First-principles data

| Formula | Symmetry | Method | net spin moment [μ_B/atom] |
|---|---|---|---|
| KIn<sub>7</sub>Nb<sub>8</sub>F<sub>48</sub> (potassium indium niobium fluoride) | No. 148 | r2SCAN meta-GGA | 0.00 |